HSE06+D3(BJ) gives a two-dimensional crystal of Sn2O3 (C2/m, No. 12) (1 ML) a computed band-gap energy of 2.9 eV.
vdW-DF predicts that the (100) surface of VRh (Cmmm) (17.3 Å film) has a computed band-gap energy of 0.0 eV.
HSE06 predicts that GaIn2P2Sb(010) (Cm, No. 8) (slab thickness = 4.2 Å) has a computed band-gap energy of 2.2 eV.
GW (G₀W₀@r2SCAN) gives a two-dimensional crystal of GaSeF (Pnnm, No. 58) (1 ML) a computed band-gap energy of 5.6 eV.
LDA gives WV2Si6 (C222, No. 21) a computed band-gap energy of 0.0 eV.
PBEsol predicts that a film, in (101) orientation, of GaZr4Si (thickness t ≈ 8 Å (ordered-cell indices), Cd substitution at the outermost Ga sites) has a computed band-gap energy of 0.0 eV.
HSE06 predicts that Ni2Pd3(010) (C2/c, No. 15) (slab thickness = 13.1 Å) has a computed band-gap energy of 0.0 eV.
HISS predicts that BiNaK2(10-10) (P6_3/mmc, No. 194) (slab thickness = 14.8 Å) has a computed band-gap energy of 0.0 eV.
LDA gives Au2CaBaAs2 (P-3m1, No. 164) a computed band-gap energy of 0.0 eV.
evGW0@r2SCAN predicts that MgAl2Se2S2 (C2) has a computed band-gap energy of 4.5 eV.
PBEsol gives Sc2S(100) (P4/nmm, No. 129) (slab thickness = 10.8 Å) a computed band-gap energy of 0.0 eV.
r2SCAN+rVV10 predicts that NiHfGe2 (Pmn2_1, No. 31) has a computed band-gap energy of 0.0 eV.
HSE06 gives a (110) film of Sr2Au2Bi (about 14 Å thick (on the ordered crystal's own axes), with Ca for the outermost Sr) a computed band-gap energy of 0.0 eV.
HISS predicts that the (100) surface of Fr2TaOCl5 (I4mm) (14.2 Å film) has a computed band-gap energy of 4.8 eV.
HSE12 predicts that a film, in (110) orientation, of AuRhLa3 (slab thickness of about 12 Å, surface indexed in the ordered cell) has a computed band-gap energy of 0.0 eV.
HSE06 gives Mg4SiGeSe8 (F-43m, No. 216) a computed band-gap energy of 0.4 eV.